Calculated properties

## TiW$_3$C$_2$N$_2$ (space group P3m1, trigonal)
AM05 results
magnetic moment: 0.00 Bohr magnetons per atom

## PdCrS$_4$ (space group P2/m, monoclinic)
DFT-r2SCAN results
magnetic moment: 0.41 Bohr magnetons per atom

## CuCo$_2$IO$_6$ (space group R3, rhombohedral)
DFT-r2SCAN results
magnetic moment: 0.40 Bohr magnetons per atom

## Ti$_5$Mo$_4$Co (space group P4/mmm, tetragonal)
AM05 results
magnetic moment: 0.03 Bohr magnetons per atom